## the aqueous cleavage of the Si-Sn bond of SiH2(OH)-SnH3 (a cluster model of SiGeSn) by F⁻, 3 further explicit waters, etchant at 1 mol/L, associative path
PBE0-D3(BJ)/SMD//B3LYP-D4 results
remark: this method missed its lab check
Gibbs free energy of association of the separated reactants into the reactant complex at 25 °C: 19.5 kJ mol⁻¹
relative free energy ΔG of the adduct IM1 at 25 °C (separated reactants taken as zero): 32.7 kJ mol⁻¹
relative Gibbs energy ΔG of INT2 (bond cleaved, incoming group bound to the central atom, 25 °C, separated reactants as zero): -10.1 kJ mol⁻¹
G(TS3, H transfer) − G(isolated reactants) at 25 °C: 18.7 kJ mol⁻¹
Gibbs energy ΔG of the post-reactive complex relative to the reactants at infinite separation (25 °C): -34.7 kJ mol⁻¹

## bare GaAs(110) surface, surface Ga atom (bonded to 3 As, and to Cl of the adsorbate; 0.2 Å below the adsorbate-free surface's top heavy atom) beside reacted SiHCl3 (split into Cl2HSi (on As) and Cl (on Ga)), θ = 0.74 nm⁻²
HSE06 ΔSCF on r²SCAN+rVV10 geometries results
remark: its lab check passed, but had no case like this; its calibration, in a metal, may not carry over; other products may be lower
Ga 2p3/2 binding energy (referenced to the vacuum level of the adsorbate-free surface, calibrated to one measured line): 1122.01 eV

## splitting of Ni(PF₃)₂* into Ni(PF₃)* and PF₃* on the (010) face of NiSi terminated by nickel and silicon (b the shortest axis, c the longest)
optB88-vdW//rev-vdW-DF2 results
remark: this method puts whole depositions too far uphill
reaction energy with each species adsorbed separately: -0.54 eV

## reaction MoO(OH)Cl2* → MoO2Cl2* + H* on tetragonal MoSi2(110)
non-spin-polarized r²SCAN+rVV10//rev-vdW-DF2 in VASP results
remark: the same calculation in rev-vdW-DF2 missed its lab check; these minima needn't be the lowest
E_TS − E_min, with min the local minimum just before the transition state: 0.976 eV
E_TS − E(local minimum just after the TS): 0.429 eV

## amorphous Ga-Zn-O with Ga:Zn = 5:1, O atom (bonded to 2 Ga and 1 Zn at 1.80 to 1.99 Å), quenched sample no. 3, free of defects
r²SCAN with semicore states results
remark: such values missed their lab check; a learned potential made the glass
C_Q (e²qQ/h) of ¹⁷O: 4.97 MHz

## aqueous cleavage of the Si-O bond of Si(OSiH3)2(O⁻)-OSiH3 (a cluster model of SiO2 in an alkali) by HF2⁻, extra explicit waters: 3, etchant: 1 M, mechanism: associative
r²SCAN-D4/SMD//B3LYP-D4 results
remark: this method missed its lab check; the change with temperature is unreliable; continuum solvation is poor at so high a charge
log₁₀(k_TST/s⁻¹) per bond (80 °C, [etchant] = 1 M): 5.8

## otherwise clean Si(001)-2×1 with one Ge atom replacing the atom at the nearest equivalent top site not bonded to the site, reaction SiH2Cl* → SiH2* + Cl* (decomposition of an adsorbed fragment; the group's Cl moves to a surface Si atom that is three or more bonds from its site, and its Si atom bonds to a surface Si atom that is two bonds from its site) at the two atoms of one dimer (Si-SiH2Cl and Si-Cl), surface supercell of 2.36 nm²
r²SCAN+rVV10 results
remark: this method missed its lab check on barriers; a state with two lone dangling bonds may have a lower, spin-polarized form; the reference surface relaxed to a lower form
E_a: 0.56 eV
backward reaction barrier: 1.16 eV

## BF₃ adsorbed on the hydroxylated (0001) surface of wurtzite ZnO with 5.6 bridging OH per nm², 0.92 intact molecules per nm²
r²SCAN+rVV10 results
remark: the slab has an unscreened polarization field; a bond of the surface opens
slab deformation energy: 1.42 eV
E(adsorbate in adsorbed geometry) − E(relaxed free adsorbate): 2.54 eV
adsorbate-slab interaction energy, excluding deformation energies: -6.39 eV
ΔE_c,nl on adsorption (nonlocal dispersion term): -0.18 eV
ZPE change on adsorption: 0.03 eV
highest harmonic wavenumber of the adsorbate: 1212 cm⁻¹

## PH₃ on β-Si₃N₄(0001) terminated by 6.0 Si-H plus 6.0 NH per nm², 0.67 intact molecules per nm²
ωB97M-V//r²SCAN+rVV10 results
remark: not checked against measurements
ΔE_ads (negative means binding): -0.30 eV

## MgCl₂(101̄4), reaction Mg(CH3COO)* + Cl* + CH3COOH(g) → Mg(CH3COO)2* + HCl(g) at a top Mg atom (originally bonded to 5 Cl), cell area 1.56 nm²
ωB97M-V//r²SCAN+rVV10 results
remark: not checked against measurements
ligand uptake energy (negative = exothermic): -0.21 eV

## α-cristobalite SiO2(101) with 4.9 single silanols per nm², reaction O-Nb(OEt)4* + H2O → O-Nb(OH)(OEt)3* + EtOH (co-reactant's ligand exchange; following O-H* + Nb(OEt)5 → O-Nb(OEt)4* + EtOH; the grafted Nb is bonded to one O and one OH of the surface), 1.63 nm² cell
HSE06-D3(BJ)//r²SCAN+rVV10 with a ωB97M-V cluster correction results
remark: r2SCAN+rVV10 missed its lab check on barriers
activation energy E_a measured from the adsorbed state: 0.31 eV
energy of the transition state with respect to the infinitely separated reactants: -0.48 eV
reverse barrier from the adsorbed products: 0.30 eV

## reaction Sc(Me-amd)Cp2* → ScCp2* + Me-amd* on Al/Sc-terminated Al3Sc(111) precovered with 6.9 H per nm², 2.03 nm² cell, Me-amd: N,N'-dimethylacetamidinate
rev-vdW-DF2 results
remark: this method missed its lab check on clean surfaces' barriers; the search may have missed a lower arrangement of the layer; any barrier to entering the layer is left out; only an estimate, as no saddle converged; further bonds break past the saddle
transition-state energy relative to the gas-phase reactant: 0.17 eV

## wurtzite AlN with Zn on 16.7% of the cation sites and Hf on 16.7% of the cation sites, (0001) film at +3% biaxial strain, one quasi-random Al32Zn8Hf8N48 cell, uniform polarization reversal through the layered hexagonal structure
r²SCAN+rVV10 results
volume per cation at the transition state: 21.09 Å^3
c/a ratio in the transition-state geometry: 1.343
calculated energy band gap (at the transition state): 1.10 eV

## antipolar orthorhombic ZrO₂ (Pbca) with 3.12% of the cations replaced by Y and 1.56% of the anions by Cl, 0 GPa, Zr₃₁YO₆₃Cl quasirandom supercell, single configuration
HSE06 on r²SCAN+rVV10 geometries results
remark: not checked against measurements
energy of the highest filled state with respect to the polar Pca2_1 phase's, with the anions as the alignment reference: -0.12 eV
ΔE_C relative to the polar Pca21 phase (aligned at the anions): -0.08 eV

## bare (101̄0) surface of AlN, etch step (*F)(*NH)AlF2 → the surface without it + AlF3(g) (AlF3 leaving; once the site has reacted with 3 HF), in-plane cell area of 0.93 nm²
RPBE//r²SCAN+rVV10 results
remark: not checked against measurements
energy required to desorb the volatile reaction product: 2.98 eV

## α-Ga₂O₃ (R-3c) with Ti at 6.25% of the Ga positions and a dopant density of 2.6 × 10²¹ /cm³, neutral-dopant supercell, cell held at the pristine r2SCAN lattice, point symmetry 1 at the site, spin-orbit coupling omitted
HSE06 on r²SCAN geometries results
remark: not checked against measurements; another form is close in energy, and other methods may prefer it
band-center energy of the second-lowest Ti d level in the minority-spin conduction band, referenced to the VBM: 7.88 eV
bottom of the second-lowest minority-spin Ti d level in the conduction band above the valence band edge: 7.64 eV
upper limit of the second-lowest minority-spin titanium d level inside the conduction band, above the VBM: 8.53 eV
filling of the second-lowest minority-spin Ti d level in the conduction band: 0.0 %
share of the second-lowest minority-spin Ti d level in the conduction band residing on Ti: 57 %

## a Si vacancy with added H near the interface of Si4O5N2 on Si(001), 1.0 Å into the Si from interface 1
TASK results
remark: one site in one model; shallow levels aren't counted; the passivant doesn't stay bonded at the defect; the defect moves or rebonds away from this site
q(E_F = E_VBM), Si: 1 e
stable defect charge at the n-type limit of the Si gap (E_F = E_CBM): -1 e

## hydroxylated (1̄11) surface of monoclinic ZrO₂ with 4.5 bridging OH groups per nm², surface Zr atom (bonded to 6 O, and to Br of the adsorbate; 1.5 Å below the adsorbate-free surface's top heavy atom; one of 2 alike) beside the adsorbed product of the step O-H* + ZrBr4 → O-ZrBr3* + HBr, θ = 0.75 nm⁻²
r²SCAN+rVV10 results
remark: the product may have lower forms
Zr-O bond length (min): 2.03 Å
maximum Zr–O bond length: 2.30 Å
length of the Zr-Br bond to the adsorbed species: 2.89 Å

## sinoite (disilicon dinitride oxide), Ni in an interstitial position (Niᵢ), in the lowest-lying minimum on its diffusion path
DFT-HSE06 results
remark: a rival form or path lies close; not checked against measurements
relaxation volume for q = +1, E_F at the VBM: -3.2 Å^3
ΔV_rel (q = +1, E_F = E_C): 6.1 Å^3

## 4H-SiC:Pb (P63mc, [Pb] = 1.3×10²¹ cm⁻³, 2.78% of Si sites), ordered array of neutral impurities on hexagonal (h) sites, 4 nearest-neighbor C, pure host's r2SCAN lattice, local symmetry 3m, spin-orbit coupling neglected
DFT-r2SCAN results
remark: not checked against measurements; another form is close in energy, and other methods may prefer it
electron–dopant scattering potential (rms matrix element × cell volume) for states 0.79 Å⁻¹ apart and 0.40 eV from the band edge: 18 eV Å³

## aqueous cleavage of the Zn-O bond of Zn(OH)(H2O)2-OZn(OH)(H2O)2 (a cluster model of an oxide of In, Ga, Zn or Sn, such as IGZO or ITO) by water (helped by NH3), 3 extra explicit H2O, [etchant] = 1 M, hydrolysis pathway
ωB97M-V/SMD//B3LYP-D4 results
remark: this method missed its lab check; the metal has fewer neighbors than in many solids, so may react far more easily than its film; the metal may hold too few waters; ωB97M-V's barriers on metals are below measured ones; forms with a further bridge, which can be much lower, were left out
Gibbs energy of activation at 25 °C taken as the largest increase from the reactants or any preceding minimum on or off the reaction path: 57.3 kJ mol⁻¹
log₁₀(k_TST/s⁻¹) per bond (25 °C, [etchant] = 1 M): 2.8

## BF₂* on Ir(100)
r²SCAN+rVV10//rev-vdW-DF2 results
remark: the same calculation in rev-vdW-DF2 missed its lab check
energy of formation from HF(g), BH₃(g) and H₂(g): -4.14 eV

## pristine tungsten (110) substrate, C atom (bonded to 3 C and Ru) of intact adsorbed (2,4-dimethylpentadienyl)(ethylcyclopentadienyl)ruthenium, θ = 0.88 nm⁻²
r²SCAN on r²SCAN+rVV10 geometries results
remark: partly dissociated, with a bond stretched by over 18%
ground-state partial charge on C from Bader analysis: -0.15 e

## rutile germanium oxide, substitutional Cd on the Ge site (CdGe), charge -2, atom: O with 2 Ge at 1.79 to 1.80 Å and 1 Cd at 2.14 Å, 2.1 Å from the defect
r²SCAN ΔSCF results
remark: such values missed their lab check
ΔE_B(O 1s) relative to the perfect crystal: -1.69 eV
O 1s initial-state CLS vs. defect-free bulk: -1.85 eV
final-state contribution to the O 1s core-level shift relative to the perfect crystal: 0.16 eV